amorphous InGaZnO4 (cooled at 3 K/ps), O atom (bonded to 3 In and 1 Ga; 3.07 Å from the defect) at an O vacancy holding one H (charge +1; as H on metal; the missing O was bonded to 2 In and 1 Zn; nearest metals Zn at 2.1 Å, In at 2.1 Å, In at 2.1 Å, Ga at 3.0 Å and Zn at 3.5 Å); r²SCAN (remark: such values missed their lab check; a learned potential made the glass); quadrupole coupling C_Q of ¹⁷O: 2.05 MHz; field-gradient asymmetry η: 0.81